DFT results

compound & symmetry & functional & remark & result \\
\hline
cubic ordered Ca3Sn0.5Si0.5O & No. 225 & PBEsol+D3(BJ) & doubtful: it includes the strain energy of another functional's geometry & formation energy per atom -1.70 eV/atom \\
LaPtAuAl2 & P4/nmm & r2SCAN+SOC & - & density of states within about 0.2 eV of the Fermi energy 0.572 states/eV per atom \\